Calculated properties

| compound | space group | method | result |
|---|---|---|---|
| C3H10NO3P | P21 | r2SCAN+rVV10 | electron effective mass at 2° from [10−1] 0.91 m_0; electron effective mass at 5° from [101] 1.1 m_0; electron effective mass m_e* along the b direction 1.6 m_0 |
| barium copper plutonium oxide (Ba3Cu2PuO9) | C2/m | r2SCAN | electron effective mass m_e* along the b direction 1.4 m_0; electron effective mass at 4° from [101] 2.5 m_0; electron effective mass at 16° from [10−1] 7.2 m_0 |
| thorium tantalum oxide (ThTa2O7) | C2/m | r2SCAN | electron effective mass m_e* along the b direction 0.41 m_0; m_e* (2° from [001]) 1.4 m_0; effective mass of electrons at an angle of 2° to the normal of the (100) plane 38 m_0 |
| BaSr3Sb2O | I4mm | r2SCAN+rVV10 | electron mass m* in the basal (ab) plane 0.18 m_0; effective electron mass in the c direction 0.99 m_0 |
| sodium lithium plutonium chloride (NaLiPuCl6) | P-31c | r2SCAN+rVV10 | electron mass m* in the basal (ab) plane 31 m_0 |
| AlAsS4 | P-42c | r2SCAN+rVV10 | electron mass m* in the basal (ab) plane 1.7 m_0; effective electron mass in the c direction 0.97 m_0 |
| K4Sm3TbTe8 | R-3m | r2SCAN+rVV10 | electron mass m* in the basal (ab) plane 0.45 m_0; effective electron mass in the c direction 0.76 m_0 |
| ordered CaTe0.75Se0.25 | Cmmm | r2SCAN+rVV10 | effective electron mass in the c direction 0.37 m_0; m_e*[100] 0.37 m_0; electron effective mass m_e* along the b direction 0.42 m_0 |
| radium magnesium chromium oxide (RaMgCr2O8) | P-3m1 | r2SCAN | electron mass m* in the basal (ab) plane 5.1 m_0; effective electron mass in the c direction 7.5 m_0 |
| ordered ZnSe0.75S0.25 | R3m | r2SCAN | electron mass m* in the basal (ab) plane 0.16 m_0; effective electron mass in the c direction 0.16 m_0 |
| barium copper oxide (Ba2Cu2O3) | C2/m | r2SCAN | electron effective mass m_e* at 31° from a 0.58 m_0; electron effective mass m_e* along the b direction 1.5 m_0; m_e* at 31° from the ab-plane normal 1.7 m_0 |
| rubidium niobium chloride (RbNbCl6) | C2/c | r2SCAN+rVV10 | electron effective mass m_e* along the b direction 3.4 m_0; m_e* (4° from [001]) 3.5 m_0; effective mass of electrons at an angle of 4° to the normal of the (100) plane 5.0 m_0 |
| potassium lanthanum terbium selenide (K3LaTb2Se6) | C2/m | r2SCAN+rVV10 | m_e* at 2° from the ab-plane normal 0.71 m_0; conduction-band effective mass normal to that direction 0.52 m_0 |
| RbCeF4 | Pnma | r2SCAN+U | electron effective mass m_e* along the b direction 29 m_0 |
| Na3Bi2MnSe6 | P-1 | r2SCAN+rVV10 | electron effective mass at 18° from [11−1] 0.79 m_0; electron effective mass at 18° from [1−10] 1.1 m_0; electron effective mass at 23° from [1−1−1] 2.2 m_0 |
| Tm(SO4)(OH) | P21/c | r2SCAN | electron effective mass m_e* at 9° from a 0.82 m_0; m_e* at 9° from the ab-plane normal 0.97 m_0; electron effective mass m_e* along the b direction 1.3 m_0 |
| thallium erbium molybdenum oxide (TlErMo2O8) | P-3m1 | r2SCAN | electron mass m* in the basal (ab) plane 1.2 m_0; effective electron mass in the c direction 38 m_0 |
| magnesium sulphate (MgSO4) | Pmn21 | r2SCAN | effective electron mass in the c direction 0.49 m_0; electron effective mass m_e* along the b direction 0.50 m_0; m_e*[100] 0.51 m_0 |
| ZrTe2S6 | C2/m | r2SCAN+rVV10 | electron effective mass m_e* along the b direction 0.24 m_0; electron effective mass at 14° from [101] 0.76 m_0; electron effective mass at 6° from [10−1] 4.5 m_0 |
| PbMoCl6 | C2/c | r2SCAN+U+rVV10 | electron effective mass at 17° from [10−1] 8.9 m_0; electron effective mass at 15° from [101] 14 m_0; electron effective mass m_e* along the b direction 41 m_0 |
| copper technetium chloride (Cu2TcCl6) | R-3 | r2SCAN+rVV10 | electron mass m* in the basal (ab) plane 2.7 m_0; effective electron mass in the c direction 7.0 m_0 |
| strontium orthoplumbate (Sr2PbO4) | Pbam | r2SCAN | effective electron mass in the c direction 0.34 m_0; m_e*[100] 0.45 m_0; electron effective mass m_e* along the b direction 0.46 m_0 |
| RaFeTeO6 | P312 | r2SCAN+U | electron mass m* in the basal (ab) plane 1.4 m_0; effective electron mass in the c direction 4.8 m_0 |
| C15H17BrN2O4 | P21 | r2SCAN+rVV10 | m_e*[100] 2.7 m_0 |